DFT results

Crystal; Space group; System; Method; Remark; Net spin moment of the cell [μB]; Largest spin moment on one atom [μB]
ordered Ge0.375Si0.625; P-4m2, No. 115; H_i[0] center, simulation box of 32 atoms; DFT-r2SCAN; doubtful: the moment doesn't fit the electron count, so bands are partly filled on this k-mesh; 0.548; 0.094
zinc aluminate spinel; Fd-3m, No. 227; Ni_Al center, 1-in-16 replacement; DFT-PBEsol; -; 1; 0.743
monazite-type lanthanum vanadate; -; Ru_V center, 1-in-4 replacement; r²SCAN+rVV10; -; 1; 0.649
CsH2N; P1, No. 1; C_N center, 1-in-8 replacement; TASK; -; 0.998; 0.452